Calculated properties

formula	space group	case	functional	remark	electron capture barrier Eb (classical, CCD, initial charge state q = +1) [eV]
diamond cubic elemental silicon	Fd-3m	substitutional Bi next to substitutional Te, net spin 0 μB at charge +1 and 1 μB at charge 0	HSE06 hybrid DFT	it has rearranged away from the named sites; depends on the cell's size; from an extrapolated curve; such barriers missed their lab check, and real ones can be far lower	0.03